Relaxed structures from a DFT study of a Si vacancy near the interface of SiO2 on 4H-SiC(1-100)

They can include metastable forms and reference structures, such as a clean host or a free molecule. Learned potentials proposed many of the starting structures, and made any amorphous part.

A periodic cell (C160H8O138Si223, charge +1, net moment 1 μB), relaxed in HSE06:
529
Lattice="12.3112 10.0772 0 -12.3112 10.0772 0 -0.1149 0.7693 25.09" pbc="T T T"
Si -4.685 5.168 0.191
Si 4.531 5.282 0.187
C -4.545 7.074 0.204
C 7.769 7.074 0.212
C -7.701 7.196 0.166
C 1.493 7.186 0.248
C 4.613 7.195 0.164
H -9.27 10.032 0.193
H 3.041 10.033 0.184
Si -4.684 15.246 0.204
Si 4.528 15.36 0.186
Si 1.483 5.296 0.327
Si 1.48 15.373 0.333
C 1.493 17.262 0.256
Si -1.561 5.147 0.364
C -1.567 7.039 0.375
Si -1.564 15.225 0.379
C -1.566 17.116 0.385
Si 3.031 2.788 1.138
C -3.159 4.543 1.14
Si -9.25 7.765 1.142
Si -6.143 7.774 1.063
Si 3.061 7.766 1.135
Si 6.17 7.774 1.063
Si 3.03 12.867 1.134
C -6.234 14.658 1.07
C 6.077 14.658 1.061
Si -0.012 2.65 1.175
Si -3.123 2.699 1.241
C -0.009 4.537 1.185
C 3.039 4.681 1.198
Si -3.097 7.759 1.207
Si -0.03 7.763 1.188
Si 9.217 7.759 1.214
C -9.263 9.633 1.216
C -0.076 9.642 1.208
C 3.047 9.634 1.207
C -6.141 9.658 1.179
C -3.119 9.656 1.199
C 6.173 9.657 1.176
C 9.197 9.654 1.201
Si -0.016 12.729 1.175
Si -6.213 12.772 1.158
Si 6.1 12.772 1.15
C -3.161 14.622 1.157
C -0.011 14.616 1.197
C 3.037 14.759 1.2
Si -0.027 17.839 1.2
C -0.071 19.717 1.216
Si -3.127 12.777 1.25
C 1.534 2.089 2.047
Si -7.715 10.284 2.038
Si 1.502 10.276 2.047
Si 4.597 10.284 2.029
C -7.758 12.183 2.023
C 1.531 12.169 2.042
C 4.554 12.183 2.014
C -1.565 2.082 2.086
Si -10.807 10.274 2.058
Si -4.646 10.271 2.106
Si -1.588 10.266 2.107
Si 7.669 10.27 2.103
Si 10.727 10.265 2.112
C -4.678 12.167 2.091
C -1.568 12.161 2.09
C 7.636 12.166 2.08
Si -6.2 5.221 2.88
Si -3.133 5.215 2.92
Si 6.111 5.222 2.888
C -6.162 7.121 2.863
C -0.028 7.104 2.946
C 3.055 7.143 2.924
C 6.152 7.12 2.863
Si -3.135 15.293 2.938
C 3.056 17.22 2.932
Si -0.03 5.203 2.952
Si 3.047 5.256 2.957
C -3.106 7.111 2.956
Si -0.029 15.282 2.966
Si 3.047 15.334 2.96
C -3.101 17.188 2.966
C -0.023 17.182 2.961
Si -1.568 2.706 3.842
Si 1.516 2.709 3.826
C -4.668 4.598 3.808
C -1.586 4.593 3.819
C 1.51 4.599 3.844
C 4.587 4.606 3.819
Si -4.649 7.74 3.818
Si -1.566 7.735 3.838
Si 7.665 7.739 3.819
Si -7.705 7.757 3.791
Si 1.51 7.752 3.819
Si 4.605 7.758 3.783
C -10.806 9.639 3.838
C -7.713 9.646 3.82
C 1.5 9.64 3.824
C 4.597 9.646 3.81
Si -7.739 12.793 3.811
Si -4.662 12.788 3.847
Si -1.57 12.784 3.846
Si 1.515 12.79 3.821
Si 4.573 12.792 3.802
Si 7.653 12.787 3.835
C -4.674 14.676 3.829
C -1.587 14.672 3.836
C 4.588 14.683 3.814
Si -1.562 17.812 3.849
Si 1.517 17.829 3.836
C -4.644 9.629 3.862
C -1.577 9.624 3.862
C 7.671 9.626 3.858
C 10.739 9.623 3.869
C 1.513 14.679 3.855
Si -0.028 0.187 4.731
C -0.028 2.084 4.716
Si -9.259 10.267 4.71
Si -6.187 10.272 4.72
Si -3.109 10.262 4.741
Si -0.031 10.266 4.72
Si 3.048 10.269 4.693
Si 6.125 10.269 4.709
Si 9.205 10.261 4.741
C -9.262 12.163 4.716
C -6.201 12.167 4.714
C -3.113 12.161 4.732
C -0.029 12.164 4.715
C 3.045 12.164 4.702
C 6.113 12.161 4.695
C 9.201 12.158 4.724
Si -4.657 5.23 5.587
Si -1.583 5.227 5.592
Si 1.494 5.232 5.607
Si 4.581 5.236 5.59
C -7.713 7.13 5.581
C -4.65 7.123 5.595
C -1.574 7.118 5.609
C 1.501 7.125 5.598
C 4.594 7.13 5.572
C 7.667 7.121 5.599
Si -4.666 15.31 5.611
Si -1.578 15.307 5.61
Si 1.507 15.31 5.624
Si 4.589 15.31 5.587
C -1.566 17.195 5.625
C 1.514 17.205 5.622
Si -0.038 2.709 6.483
Si 3.042 2.715 6.482
C -3.113 4.596 6.482
C -0.053 4.598 6.489
C 3.042 4.602 6.485
Si -3.11 7.746 6.49
Si -0.04 7.746 6.491
Si -9.248 7.752 6.491
Si -6.181 7.754 6.478
Si 3.045 7.753 6.459
Si 6.13 7.751 6.465
C -9.257 9.645 6.495
C -6.184 9.646 6.495
C -3.103 9.636 6.511
C -0.034 9.634 6.492
C 3.042 9.638 6.469
C 6.13 9.634 6.481
C 9.213 9.631 6.513
Si -6.191 12.795 6.479
Si -3.104 12.784 6.501
Si -0.034 12.789 6.482
Si 3.043 12.787 6.47
Si 6.123 12.781 6.46
Si 9.206 12.783 6.493
C -6.211 14.681 6.511
C -3.119 14.674 6.505
C -0.045 14.678 6.506
C 3.053 14.679 6.501
C 6.118 14.671 6.469
Si -3.106 17.823 6.496
Si -0.029 17.824 6.511
C -0.028 19.71 6.508
Si 4.584 10.257 7.344
C 4.587 12.152 7.325
C -1.562 2.087 7.397
C 1.496 2.084 7.359
Si -10.803 10.268 7.381
Si -7.719 10.285 7.374
Si -4.642 10.269 7.376
Si -1.56 10.267 7.391
Si 1.502 10.269 7.362
Si 7.669 10.258 7.373
Si 10.752 10.267 7.399
C -7.718 12.196 7.371
C -4.651 12.165 7.37
C -1.56 12.167 7.397
C 1.496 12.163 7.353
C 7.662 12.151 7.355
Si 3.006 5.247 8.248
C -6.169 7.123 8.248
C 3.032 7.128 8.234
C 6.138 7.127 8.236
Si 6.121 15.304 8.234
Si -3.113 5.228 8.258
Si -0.072 5.227 8.265
C -3.111 7.125 8.268
C -0.052 7.12 8.274
Si -6.231 15.332 8.279
Si -3.101 15.313 8.274
Si -0.045 15.308 8.283
Si 3.059 15.306 8.285
C -3.106 17.197 8.281
C -0.037 17.199 8.3
C 3.067 17.205 8.28
Si 1.482 2.704 9.12
C -4.66 4.588 9.096
C 1.467 4.592 9.121
Si -7.683 7.746 9.15
Si 4.591 7.712 9.103
Si 7.66 7.735 9.145
Si 1.495 7.754 9.126
C -7.703 9.642 9.138
C 1.494 9.636 9.137
C 4.586 9.596 9.109
Si -7.725 12.845 9.129
Si -4.638 12.782 9.131
Si 1.491 12.778 9.119
Si 4.595 12.778 9.073
Si 7.66 12.775 9.12
C -4.682 14.668 9.133
Si -1.563 2.71 9.181
C -1.596 4.602 9.202
Si -1.588 7.745 9.175
Si -4.643 7.754 9.154
C -10.803 9.638 9.164
C -1.552 9.635 9.168
C 7.678 9.615 9.151
C 10.759 9.635 9.181
C -4.636 9.652 9.154
Si -1.546 12.786 9.178
C -1.585 14.68 9.216
C 1.491 14.67 9.152
C 4.611 14.67 9.168
Si -1.579 17.827 9.191
Si 1.519 17.827 9.161
C 4.528 4.7 9.267
C -9.256 12.138 9.91
C 3.054 12.122 9.898
Si -9.244 10.244 10.014
Si 3.055 10.227 9.983
Si 6.115 10.235 9.982
Si -6.177 10.298 10.016
Si -3.084 10.263 10.038
Si 9.215 10.263 10.044
C -3.102 12.15 10.015
C 6.106 12.123 9.951
C 9.195 12.144 10.015
C -6.185 12.229 10.027
C -0.012 2.099 10.102
Si -0.021 10.269 10.073
C -0.007 12.174 10.103
Si -0.02 20.351 10.086
C 4.257 5.372 10.641
Si -4.663 5.225 10.84
C 4.572 6.905 10.831
Si -4.569 15.299 10.84
Si 1.471 5.254 10.868
C -7.641 7.117 10.932
C -4.633 7.129 10.934
C 1.492 7.132 10.898
Si 1.494 15.315 10.918
C 1.526 17.211 10.94
Si -1.598 5.247 11.004
C -1.605 7.139 10.979
C 7.655 7.075 10.951
Si -1.563 15.327 11.014
Si 4.654 15.294 10.976
C -1.603 17.219 11.003
C 3.177 4.715 11.552
Si 3.047 12.766 11.597
Si -9.216 12.862 11.567
Si 3.09 7.689 11.705
C 3.079 9.553 11.748
C 6.105 9.592 11.733
Si 6.069 12.736 11.697
C 3.041 14.657 11.735
C -3.192 4.547 11.779
Si 6.108 7.691 11.821
Si -6.133 7.802 11.833
Si -0.039 7.756 11.79
C -9.213 9.595 11.8
C -6.161 9.686 11.766
C -3.066 9.673 11.824
C 9.214 9.673 11.833
Si -3.042 12.712 11.782
Si 9.21 12.744 11.784
Si -6.148 12.805 11.808
C -3.159 14.593 11.806
C 6.211 14.61 11.847
Si -0.021 17.845 11.818
Si 3.122 17.784 11.782
Si 0 2.761 11.909
C -0.037 4.648 11.894
Si -3.132 7.799 11.863
C -0.01 9.616 11.866
Si 0.014 12.816 11.918
C -0.033 14.717 11.932
Si -3.141 17.88 11.886
C -0.006 19.714 11.888
C 1.669 2.118 12.623
Si 4.582 10.25 12.626
Si -7.693 10.325 12.645
Si 7.622 10.285 12.646
C 1.634 12.109 12.641
C 4.522 12.144 12.572
C -7.75 12.25 12.587
C 7.598 12.161 12.617
C -1.563 2.083 12.703
Si 1.582 10.2 12.668
Si -10.719 10.262 12.679
Si -4.628 10.285 12.655
C -4.617 12.144 12.667
C -1.536 12.141 12.712
Si -1.525 10.268 12.787
Si 10.764 10.289 12.79
O -3.613 4.911 13.136
O 3.329 6.996 13.184
O -3.523 14.951 13.169
O 3.293 16.994 13.224
Si 3.084 5.399 13.318
O -0.064 7.097 13.289
O -0.07 17.174 13.311
O 6.359 7.42 13.448
Si 3 15.403 13.439
O -5.921 7.504 13.458
O -3.334 7.543 13.491
Si 7.156 14.494 13.51
O -3.369 17.602 13.501
Si 0.124 5.503 13.572
Si -4.97 14.319 13.637
Si 0.093 15.582 13.623
H -1.641 2.471 13.727
H -1.618 12.529 13.736
O 2.15 2.557 13.928
O 2.135 12.583 13.922
O 7.304 12.877 13.853
O 1.645 5.243 14.023
H 4.609 9.799 14.03
O -4.769 12.736 13.996
H -7.661 9.919 14.064
Si 3.774 12.837 14.109
Si -8.534 12.912 14.117
O 4.051 4.456 14.223
O -4.675 9.706 14.174
O 1.753 9.684 14.192
O 7.559 9.677 14.157
O -10.574 9.766 14.214
O 1.577 15.319 14.183
Si -4.639 8.079 14.332
Si 7.621 8.056 14.322
O 4.011 14.462 14.303
O -1.469 9.811 14.356
O 10.809 9.828 14.36
O -5.666 5.098 14.844
O -0.829 5.072 14.796
O -5.647 15.076 14.84
O -0.905 15.169 14.82
O 4.215 12.15 15.472
O -8.078 12.23 15.475
Si 1.79 8.982 15.646
O 2.811 7.715 15.733
O 2.801 17.841 15.726
Si 1.773 19.103 15.651
O -4.634 7.816 15.923
O 7.649 7.804 15.916
O 0.262 8.523 15.95
Si -1.101 9.409 15.889
O 0.248 18.623 15.938
Si -1.125 19.493 15.888
O -1.262 3.092 16.443
Si -0.943 4.676 16.361
O -7.238 6.404 16.433
O 5.117 6.395 16.408
Si -0.934 14.757 16.387
Si -6.174 15.217 16.379
Si 6.114 15.236 16.367
O -1.262 13.175 16.459
O -2.334 8.68 16.6
O -2.355 18.743 16.589
O -10.008 10.114 16.737
O 2.326 10.085 16.715
Si -8.317 7.53 16.815
Si 4.018 7.503 16.81
O -0.773 10.699 16.78
O 11.508 10.695 16.798
Si -8.097 12.928 16.935
Si 4.229 12.896 16.91
O 5.508 13.853 16.944
O -6.808 13.874 17.005
O 2.967 3.86 17.107
O -2.177 5.435 17.054
O -7.673 9.025 17.074
O 4.657 8.999 17.06
O 2.985 13.905 17.11
O 0.496 14.994 17.137
O -2.131 15.528 17.13
O 0.468 4.926 17.151
O -4.881 5.284 17.242
Si -3.781 8.349 17.238
Si 8.507 8.345 17.228
O -4.82 15.324 17.189
Si -0.6 2.033 17.47
Si -0.592 12.106 17.473
O 0.95 2.419 17.71
Si -8.703 10.146 17.709
Si 3.629 10.125 17.69
O 0.955 12.49 17.724
Si 1.544 3.919 17.852
O -8.108 11.642 17.913
O 4.227 11.617 17.907
Si 1.564 13.985 17.851
Si -3.499 5.523 17.988
O -4.516 9.628 17.964
O 7.786 9.629 17.957
Si -3.485 15.602 18.01
O 3.309 7.074 18.204
O 3.265 17.19 18.204
O -3.604 7.131 18.324
O -3.641 17.208 18.324
O -1.261 2.146 18.929
O -1.264 12.209 18.928
O -3.425 4.356 19.127
O -9.105 9.598 19.177
O 3.218 9.571 19.154
O -3.443 14.44 19.151
O 1.82 4.318 19.388
O 1.83 14.4 19.385
Si -8.971 8.019 19.548
Si 3.354 7.998 19.539
Si -4.293 10.201 19.503
Si 8.015 10.201 19.497
O -2.723 9.791 19.638
O 9.583 9.785 19.637
O -4.425 11.862 19.785
O 7.887 11.862 19.773
O -7.497 7.771 20.148
O 4.821 7.759 20.157
Si -3.76 13.326 20.321
Si 8.554 13.33 20.302
O 2.086 7.613 20.433
O -0.609 8.171 20.358
O -0.613 18.249 20.363
Si -1.032 2.171 20.532
O -5.306 9.316 20.465
O 7.006 9.313 20.462
Si -1.028 12.244 20.531
O 2.083 17.706 20.453
Si -1.636 9.381 20.757
Si -1.641 19.458 20.758
Si 1.21 4.341 20.884
Si 1.213 14.421 20.877
O 0.193 3.094 21.022
O 0.196 13.173 21.011
O -2.411 2.802 21.083
O 0.408 5.747 21.057
Si 0.625 7.354 21.064
Si -6.209 8.074 21.07
Si 6.11 8.07 21.075
O -0.779 10.729 21.053
O 11.525 10.731 21.05
O -2.405 12.876 21.086
O 0.408 15.826 21.051
Si 0.621 17.434 21.071
O -5.385 6.686 21.254
O 6.936 6.682 21.262
O -4.526 14.263 21.442
O 7.783 14.271 21.418
O 2.434 4.146 21.961
O -2.627 8.976 21.959
O 9.685 8.973 21.964
O 2.43 14.227 21.961
Si -4.516 5.651 22.164
Si -4.51 15.725 22.178
O -3.079 6.431 22.358
O -3.073 16.504 22.369
O -6.832 8.362 22.527
O 5.487 8.36 22.531
O 0.649 7.904 22.57
O 0.639 17.976 22.58
Si -2.937 7.892 23.079
O -9.376 8.982 23.142
O 2.94 8.988 23.139
Si -2.932 17.967 23.087
Si 2.744 4.51 23.508
Si 2.737 14.591 23.507
Si -7.837 8.939 23.626
Si 4.478 8.94 23.625
O -4.997 5.468 23.718
Si 1.409 8.8 23.655
O -11.55 10.301 23.707
O 0.758 10.305 23.703
O -4.993 15.546 23.731
Si 1.406 18.872 23.661
O 4.093 5.42 23.772
O -7.342 10.5 23.761
O 4.974 10.5 23.758
O 4.085 15.503 23.77
O 1.461 5.422 23.923
O -4.307 8.242 23.923
O 8.008 8.239 23.931
O 10.495 10.947 23.92
O -4.665 10.984 23.885
O -1.823 10.954 23.916
O 7.652 10.979 23.884
O 1.452 15.498 23.928
H -1.625 5.499 24.044
O -1.663 8.113 24.061
H -1.634 15.572 24.061
O -1.66 18.189 24.071
Si -0.328 1.037 24.588
O 2.86 3.267 24.585
Si -0.333 11.118 24.582
Si -6.139 11.201 24.577
Si 6.178 11.199 24.573
Si -3.244 11.291 24.625
Si 9.073 11.286 24.625
O 2.858 13.346 24.582
O -0.089 2.653 24.79
O -0.097 12.734 24.788
O -6.352 12.807 24.773
O 5.964 12.805 24.765
O -3.235 12.91 24.841
O 9.084 12.905 24.834
